Calculated properties

When substitutional carbon on the nitrogen site (C_{N}) (site 2 of 2) in Hf2N3Ti (No. 12) (1 in 15) is calculated with DFT-PBEsol, the N(E) within ~0.4 eV of E_F is 0.362 states/eV per atom.